DFT results

formula & case & method & remark & minimum Sb-Co distance from the solute [angstrom] & minimum Sb-Si distance from the solute [angstrom] & minimum Sb-C distance from the solute [angstrom] & Bader charge on the Sb solute atom [e] & Hirshfeld-projected local moment on the Sb impurity atom [Bohr magnetons] & site volume of the Sb solute from Voronoi tessellation [Å3] \\
\hline
Sb substituting for Si at the coincidence CoSi2–bilayer graphene interface (Si-terminated CoSi2(111)) & most stable site, one solute atom per 1.10 nm², matched at 3:7 surface cells, rotated by 10.9°, graphene strained by 0.1% and 0.1% & r²SCAN+rVV10 & an idealized interface, with no sites tried inside the graphene & 2.47 & 2.88 & 3.07 & 0.31 & 0.00 & 21.8 \\